Simulation summary

Calculations on the reaction FC6H4NH2 → C6H5FN* + H* (by N-H scission) on clean Mo(110) surface (1.12 nm² surface unit cell) with RPBE//r²SCAN+rVV10 (remark: r2SCAN+rVV10 missed its lab check on barriers) yield an activation barrier (from the adsorbed state) of 0.86 eV and a transition-state energy (relative to the separated reactants) of -0.21 eV.
With ωB97M-V/SMD//B3LYP-D4 with 12 explicit outer waters, we obtain for VO(H3SiO4)(OH)(H2O)3+ = VO(H3SiO4)(OH)2 + 2 H2O + H+ (aqueous) (ligand, in any protonation state: silicate) (remark: this method missed its lab check; the method's mean absolute error on like measurements is 1.6 log units) a pKa at 25 °C of -4.6 and a standard Gibbs energy of reaction at 25 °C of -26.4 kJ/mol.
With r²SCAN-D4//ωB97X-D3(BJ), we obtain for the dissociation of CHF2CHF2 into CHF2CHF and F in the gas phase (parent molecule: 1,1,2,2-tetrafluoroethane) (remark: not checked against measurements) a bond dissociation energy at 0 K of 4.92 eV.
With r²SCAN, we obtain for the 102 O atoms in a-In–Ga–Zn–O with cation ratio In:Ga:Zn = 1:4:1 (quenched sample no. 2, free of defects) (remark: such values missed their lab check; a learned potential made the glass) a mean size of the quadrupole coupling C_Q of ¹⁷O (over all) of 4.46 MHz, a mean size of the quadrupole coupling C_Q of ¹⁷O (over the 74 bonded to 3 metals) of 5.01 MHz and a mean size of the quadrupole coupling C_Q of ¹⁷O (over the 27 bonded to 4 metals) of 2.95 MHz.
With ωB97M-V//ωB97X-D3(BJ), we obtain for the gas-phase dissociation NiCl2(AsH3)⁻ → NiCl(AsH3)⁻ (rearranged) + Cl (remark: not checked against measurements) a dissociation energy at 0 K of 3.85 eV.
With r²SCAN, we obtain for bulk diffusion of Sb in fcc Cu (remark: this method missed its lab check) a migration barrier of the pair of substitutional Sb and a vacancy on Cu sites of 0.89 eV.
Calculations on the gas-phase reaction [AgBr]2 → 2 AgBr with PBE0-D3(BJ) (remark: not checked against measurements) yield a dissociation enthalpy at 298 K of 180.4 kJ/mol and a reaction entropy at 298 K and 1 bar of 140 J/(mol K).
Calculations on the reaction HfCl4 → HfCl3* + Cl* at a full inhibitor layer of methanesulfonic acid (bound by MeSO3H + OH* → CH3SO3* + H2O; 4.2 per nm²), less one molecule per cell, on amorphous HfO2 with 6.7 OH per 100 Å² of surface (1.19 nm² surface unit cell) with HSE06-D3(BJ)//r²SCAN+rVV10 (remark: not checked against measurements; one patch of a glass that a learned potential made; other bonds change too; the reference layer relaxed to a lower form) yield a reaction energy (from the separated reactants to the adsorbed products) of -0.71 eV.